According to r2SCAN meta-GGA, a Zn atom (neighbours O at 1.89, 1.93 and 2.14 Å; H at 1.67 Å; nearest metal Zn at 2.80 Å; 1.67 Å from the defect) at an O vacancy holding one H (charge -1; as H on metal; the missing O was bonded to 1 In and 2 Zn; nearest metals Zn at 1.2 Å, In at 1.9 Å, Zn at 2.1 Å, Ga at 3.1 Å and Zn at 3.7 Å) in low-density non-crystalline InGaZnO4 (mass density 5.53 g/cm³) (remark: such values missed their lab check; a learned potential made the glass; metals trap two of the electrons, and in HSE06 such forms are almost never as stable as charge +1; includes a lasting rearrangement of the glass) has a quadrupole coupling C_Q of ⁶⁷Zn of 22.6 MHz and a field-gradient asymmetry η of 0.38.